Simulation summary

We ran PBEsol on Sc2RuZn4 (P4/nmm) and found that its softest optical mode frequency at q = 0 (negative if unstable) is 84.34 1/cm. When YZrGe (P4/nmm) is calculated with PET-MAD-S 1.6 (machine-learned potential), the softest optical mode frequency at q = 0 (negative if unstable) is 99.76 1/cm. When Cr2RhN (R3m) is calculated with PBEsol, the softest optical mode frequency at q = 0 (negative if unstable) is 143.1 1/cm. We ran PET-OMat-S (machine-learned potential) on LaCo$_{2}$Ga$_{5}$ (Immm) and found that its softest optical mode frequency at q = 0 (negative if unstable) is 57.54 1/cm. When Mg2Sn2GeO8 (C2/m) is calculated with PBEsol, the softest optical mode frequency at q = 0 (negative if unstable) is 72.80 1/cm. We ran PET-OMat-S (machine-learned potential) on ScMnGe (P4/nmm) and found that its softest optical mode frequency at q = 0 (negative if unstable) is 121.0 1/cm. When NbCoNiAl (F-43m) is calculated with PET-OMat-S (machine-learned potential), the softest optical mode frequency at q = 0 (negative if unstable) is 116.8 1/cm. When Mg$_{6}$S$_{5}$Se (C2/m) is calculated with PBEsol, the softest optical mode frequency at q = 0 (negative if unstable) is 127.7 1/cm. When Ta$_{2}$PtAl$_{3}$ (P6$_{3}$/mmc) is calculated with PET-OMat-S (machine-learned potential), the softest optical mode frequency at q = 0 (negative if unstable) is 63.82 1/cm. When Pb3CdSnTe5 (Cm) is calculated with PBEsol (remark: doubtful: it relaxed to a cell whose proportions differ from the given one's by over 8%), the softest optical mode frequency at q = 0 (negative if unstable) is 33.59 1/cm. We ran PBEsol on Ti3Nb2Ru5 (P2/m) and found that its softest optical mode frequency at q = 0 (negative if unstable) is 105.1 1/cm. When Hf$_{2}$N$_{2}$Se (P6$_{3}$/mmc) is calculated with PBEsol, the softest optical mode frequency at q = 0 (negative if unstable) is 53.19 1/cm. We ran MACE-MPA-0 (machine-learned potential) on Ti$_{2}$ZnO (Cmcm) and found that its softest optical mode frequency at q = 0 (negative if unstable) is 82.69 1/cm. We ran PET-OMat-S (machine-learned potential) on Pb$_{2}$CdSe$_{3}$ (P-3m1) and found that its softest optical mode frequency at q = 0 (negative if unstable) is 36.22 1/cm. We ran PET-OMat-S (machine-learned potential) on Fe$_{2}$Co$_{3}$Pt$_{5}$ (P4/mmm) and found that its softest optical mode frequency at q = 0 (negative if unstable) is 43.71 1/cm. We ran PET-OMat-S (machine-learned potential) on MgInVCl$_{6}$ (P312) and found that its softest optical mode frequency at q = 0 (negative if unstable) is 40.55 1/cm. We ran PET-OMAD-S (machine-learned potential) on Sc$_{2}$PdCu (P4/mmm) and found that its softest optical mode frequency at q = 0 (negative if unstable) is 110.9 1/cm. We ran PET-MAD-S 1.6 (machine-learned potential) on RaBiO$_{2}$I (Cmcm) and found that its softest optical mode frequency at q = 0 (negative if unstable) is 49.45 1/cm. When La$_{2}$Ni$_{2}$GeSi (P-6m2) is calculated with MACE-MPA-0 (machine-learned potential), the softest optical mode frequency at q = 0 (negative if unstable) is 70.63 1/cm. We ran SevenNet-l3i5 (machine-learned potential) on MgCoGa$_{2}$ (P2$_{1}$/c) and found that its softest optical mode frequency at q = 0 (negative if unstable) is 57.95 1/cm. We ran PBEsol on Al$_{5}$As$_{3}$Sb$_{2}$ (Cm) and found that its softest optical mode frequency at q = 0 (negative if unstable) is 57.15 1/cm. When MnCo$_{3}$Ga$_{4}$ (P4/mmm) is calculated with PET-OMat-S (machine-learned potential), the softest optical mode frequency at q = 0 (negative if unstable) is 79.51 1/cm. We ran PET-MAD-S 1.6 (machine-learned potential) on V$_{2}$Mo$_{2}$C$_{3}$ (C2/m) and found that its softest optical mode frequency at q = 0 (negative if unstable) is 162.0 1/cm. When CaPtAl (P-62m) is calculated with PET-OMat-S (machine-learned potential), the softest optical mode frequency at q = 0 (negative if unstable) is 68.17 1/cm.